HSE06 ΔSCF on r²SCAN+rVV10 geometries predicts that a surface Al atom (bonded to 3 O, and to O of the adsorbate; 0.3 Å above the adsorbate-free surface's top heavy atom) beside intact adsorbed iPrOH on bare, unpassivated (0001) surface of the α polymorph of Al2O3 (at a coverage of 0.73/nm²) (remark: its calibration, in a metal, may not carry over) has a core-level Al 2p3/2 binding energy (from the vacuum level of the adsorbate-free surface, calibrated to one measured line) of 78.51 eV.